Simulation summary

When Lu2O2(O2) (space group No. 12) (temperature: 300, mass of: Lu, mass: 88.9) is calculated with Boltzmann equation in the hybrid HSE06, with Lu's mass set to 88.9, the mean lattice thermal conductivity at 300 K by the Boltzmann equation in HSE06, with one element's mass changed is 20.64 W/(m K), the lattice thermal conductivity in its best direction at 300 K by the Boltzmann equation in HSE06, with one element's mass changed is 22.54 W/(m K), the lattice thermal conductivity in its worst direction at 300 K by the Boltzmann equation in HSE06, with one element's mass changed is 17.95 W/(m K), the ratio of the best direction's lattice thermal conductivity to the worst's at 300 K by the Boltzmann equation in HSE06, with one element's mass changed is 1.26, the mean lattice thermal conductivity with one isotope of each element at 300 K by the Boltzmann equation in HSE06, with one element's mass changed is 20.65 W/(m K) and the mean width of the phonons, as a share of their frequency, at 300 K by the Boltzmann equation in HSE06, with one element's mass changed is 1.05 %. When the (1 0 1) surface plane of ruthenium beryllium germanide (Ru2Be3Ge) (space group No. 123) is calculated with DFT-PBEsol, the work function is 4.5 eV. When ZnGeTeO6 (space group No. 149) is calculated with DFT-r2SCAN, the net magnetic moment is 0.0 μB per atom. We ran DFT-PBEsol on TiMoB2C (space group No. 160) and found that its volume is 9 Å³ per atom. When intermetallic HfTaCo4 (space group No. 216) is calculated with DFT-r2SCAN, the formation energy is -0.2 eV per atom. We ran DFT-r2SCAN on ZnAl3GeN5 (space group P1) and found that its volume is 11 Å³ per atom. When magnesium tantalum nitride (Mg2TaN2) (space group No. 166) is calculated with r²SCAN+rVV10, the volume is 12 Å³ per atom. When intermetallic TiPdPb (space group No. 216) (temperature: 600, bands: hse06, carriers: electrons, doping: 19) is calculated with AMSET without the carriers' screening of phonons (r²SCAN's bands fitted to HSE06's, with spin-orbit coupling), the Seebeck coefficient with 10¹⁹ electrons per cm³ at 600 K by AMSET is -464 μV/K, the peak power factor with electrons at 600 K by AMSET is 73.1 μW/(cm K²), the peak power factor with electrons at 600 K by AMSET along the best axis is 73.1 μW/(cm K²), the ratio of the best axis's peak power factor with electrons at 600 K by AMSET to the worst axis's at that doping is 1.0 and the peak figure of merit with electrons at 600 K for an assumed lattice is 1.84.